{"formula": "ScCrF₅", "sg": "C2/c", "xc": "r2SCAN+U+rVV10", "remark": "the magnetic order is undecided", "largest atomic moment [μB]": 3.04, "magnetisation [T]": 0.47, "lead of parallel spins over the best other order [meV per magnetic atom]": 0.0}